Simulation summary

crystal & symmetry & theory & result \\
\hline
MgPdF₆ & R-3 & DD-RSH-CAM with spin-orbit coupling & theoretical difference between the lowest direct and fundamental band gaps (E_dir − E_g) in DD-RSH-CAM 0.00 eV \\
α-NaVO₃ & C2/c & DD-r2SCANH & DD-r2SCANH minimum direct gap minus fundamental gap 0.03 eV \\
antiperovskite Ca3BiN & Pm-3m & r2SCANh & net magnetization 0.00 Bohr magnetons per atom \\
Sr₂Zn₃O₅ & Amm2 & HSE06 hybrid DFT & volume per atom 14.6 A^3/atom \\
Hf₃ZrN & Cm & r2SCAN meta-GGA & density ρ 11.31 g/cm^3; E_compound − E_competing phases 39 meV/atom; cohesive energy E_c 6.72 eV/atom; DOS at the Fermi level 0.30 per eV per atom \\
VS₄I & P-1 & r2SCAN+rVV10 & shear modulus G 8 GPa; Young's modulus 21 GPa \\
LiSr2InB4O10 & P21/c & r2SCANh & theoretical E_g (direct) 5.68 eV; density ρ 4.09 g/cm^3; E_compound − E_competing phases 7 meV/atom \\
Rb2GeS3 & C2/m & HSE06, with r2SCAN's spin-orbit correction & theoretical photodiode band gap 3.39 eV \\
orthorhombic BeSiN₂ & Pna2₁ & AMSET without the carriers' screening of phonons (r2SCAN's bands fitted to HSE06's, with spin-orbit coupling) & μ_p at 600 K from AMSET 9 cm2/V·s; maximum p-type power factor at 600 K from AMSET 10.4 μW/(cm K²); p-type Seebeck coefficient S (10¹⁹ cm⁻³, 600 K, AMSET) 497 μV K⁻¹; dimensionless figure of merit at 600 K, optimized over hole concentration, for an assumed phonon thermal conductivity 0.50; AMSET hole mobility along the second-best axis at 600 K 7 cm2/V·s; polar optical phonon scattering rate of holes in the pure crystal at 600 K 95.0 per ps \\
LiYW2O8 & P2/c & HSE06 hybrid DFT & theoretical E_g (direct) 5.23 eV \\
Mn3FeAl4 & P4/mmm & r2SCAN meta-GGA & formation energy -0.29 eV/atom \\
YAgBi₂ & P4/nmm & DFT (PBEsol) & electron-phonon resistivity at 300 K along the direction of highest conductivity 15.38 uOhm cm; resistivity anisotropy ρ_max/ρ_min 2.29; electron-phonon resistivity at 77 K in the Ziman approximation 4.03 uOhm cm; temperature coefficient of the phonon-limited resistivity at 300 K 0.343 % per K; Drude relaxation time at 300 K 11.7 fs; unscreened plasma energy ħω_p calculated with the PBEsol functional 4.70 eV \\